Q: What does DFT-r2SCAN give for B6P5N (Cm, no. 8) (+4.5% shear strain between [100] and [010])?
A: The hole mass (harmonic mean over directions) is 0.303 m_e, the energy relative to the unstrained cell is 13.10 meV/atom and the shear stress is 8.790 GPa.

Q: What does DFT (LDA) give for ScGe2SbTe5 (P3m1)?
A: The hole mass (harmonic mean over directions) is 0.107 m_e.